* Ge7S2Se2Te3 (R-3m): MACE-MPA-0 (machine-learned potential) (remark: without LO-TO splitting) highest zone-center phonon 216 cm-1
* Co8NiPt (P3m1): PET-OMat-S (machine-learned potential) (remark: without LO-TO splitting) highest zone-center phonon 293 cm-1
* Si3GeSn2 (P3m1): MACE-MPA-0 (machine-learned potential) (remark: without LO-TO splitting) highest zone-center phonon 403 cm-1
* Na3Ag3As2 (R-3m): MACE-MPA-0 (machine-learned potential) (remark: without LO-TO splitting) highest zone-center phonon 231 cm-1
* MgIn3 (Pm-3m): PET-OMat-S (machine-learned potential) (remark: without LO-TO splitting) highest zone-center phonon 151 cm-1
* Ga2Al4P3As3 (P3m1): MACE-MPA-0 (machine-learned potential) (remark: without LO-TO splitting) highest zone-center phonon 407 cm-1
* Zn4SSe2Te (Pmm2), 2 GPa: PBEsol (remark: without LO-TO splitting) highest zone-center phonon 315 cm-1
* LaBiAl2O6 (P-3m1): MACE-MPA-0 (machine-learned potential) (remark: without LO-TO splitting) highest zone-center phonon 810 cm-1
* C14H16Ag2N6O8 (P-1), 2 GPa: HSE06+D3(BJ) (remark: without LO-TO splitting) highest zone-center phonon 3270 cm-1
* Co2Pd2Ni3 (Cm): PBEsol (remark: without LO-TO splitting) highest zone-center phonon 258 cm-1
* MgScPd2 (Cmmm): PET-MAD-S 1.6 (machine-learned potential) (remark: without LO-TO splitting) highest zone-center phonon 283 cm-1
* In2GaAlSb4 (Amm2), +0.5% biaxial strain parallel to (001): MACE-MPA-0 (machine-learned potential) (remark: without LO-TO splitting) highest zone-center phonon 278 cm-1
* Np (P4/nmm): PBEsol (remark: without LO-TO splitting) highest zone-center phonon 152 cm-1
* Ag2PbTe3 (Cmc21): SevenNet-0 (machine-learned potential) (remark: without LO-TO splitting) highest zone-center phonon 126 cm-1
* Ba2SrGaO (P4/mmm): MACE-MPA-0 (machine-learned potential) (remark: without LO-TO splitting) highest zone-center phonon 208 cm-1
* Hf2Pd2SiGe3 (Amm2): PET-OMat-S (machine-learned potential) (remark: without LO-TO splitting) highest zone-center phonon 415 cm-1